{"formula": "MnIr3", "sg": "Pm-3m", "xc": "BEEF-vdW", "net magnetization [Bohr magnetons per atom]": 0.55}
{"formula": "Y2PdSe", "sg": "R-3m", "xc": "DFT (PBEsol)", "enthalpy of formation [eV per atom]": -1.27}
{"formula": "RhPt3In", "case": "(001) film, about 8 Å thick ({110} on the underlying tetragonal axes), with Ga for the outermost In", "xc": "optPBE-vdW", "calculated band gap Eg [eV]": 0.00}
{"formula": "TeSe3O8", "sg": "Pm", "xc": "rev-vdW-DF2", "remark": "doubtful", "electron band mass [m_0]": 1.94}